Calculated properties

formula	case	method	remark	result
decomposition of surface-bound SiH3CH3 to surface-bound SiH2CH3 and H on Si-terminated CoSi2(111) bearing an EtCp precoverage of 3.4 per nm²	1.49 nm² cell	rev-vdW-DF2	the layer has a lower arrangement that the search missed; the barrier may be too high, as the path starts above the reactants' lowest state	Si-H distance in the transition state (breaking bond) 1.69 Å; magnitude of the transition state's imaginary frequency (rigid slab) 527 cm-1; net Bader charge on the adsorbate in the transition state -0.09 e; zero-point correction to the forward barrier -0.08 eV
SiH3Cl* dissociation into SiH2Cl* and H* on Si-terminated Mo3Si(110) with 8.9 preadsorbed Cl atoms per nm²	1.35 nm² cell	rev-vdW-DF2	the saddle has no imaginary mode on a rigid slab; the layer rearranges into a higher form than its reference, and a lower one may exist; DFT didn't follow the whole path	Si-H distance in the transition state (breaking bond) 1.60 Å; net Bader charge on the adsorbate in the transition state 0.03 e; zero-point correction to the forward barrier 0.01 eV